- trigonal ZrVBr6 (space group P-31m, #162), at 1.5 GPa: PBEsol+DMFT largest lasting moment of a d shell in the paramagnet 2.910 μB, largest instantaneous moment of a d shell 3.050 μB